Computed values

formula, symmetry, case, theory, remark, formation enthalpy [eV atom⁻¹]
SrCaSn2O6, Pmma, Pmma order with 67% unlike pairs, r2SCAN+D3(BJ), doubtful: it includes the strain energy of another functional's geometry, -2.59
In3Ga3N4Sb2, Cm, -, PBE, doubtful: it includes the strain energy of another functional's geometry, 0.10
CdMg6Se3Te4, R3m, -, r2SCAN, -, -1.13
Ge3Si3N8, R-3m, -, PBE, -, -0.46